| Formula | Space group | Method | Result |
|---|---|---|---|
| Ga2In2K | I4/mmm | r2SCAN+rVV10 | modulus of rigidity 28 GPa; Young's modulus 68 GPa |
| BaCdAl4O8 | Imm2 | HSE06 hybrid DFT | net magnetization 0.00 μ_B/atom |
| Cd2SnGeP4 | I-4 | DD-r2SCANH with spin-orbit coupling | theoretical band gap 1.52 eV |
| Al2Ba3P4 | Pnma | r2SCAN+rVV10 | formation enthalpy -1.19 eV per atom |
| Hg8Cd7SnO16 | C2/m | HSE06 hybrid DFT | atomic volume 16.5 A^3/atom |
| Y3HfO6 | P21/m | DFT (PBEsol) | net magnetization 0.00 μ_B/atom |
| yttrium nitrate | P2_1/c | an optimally tuned hybrid with spin-orbit coupling | theoretical band gap 7.50 eV |
| (201) Ga2Pt4Ca surface | P4_2/mnm | DFT (PBEsol) | γ_surf 1.52 J/m² |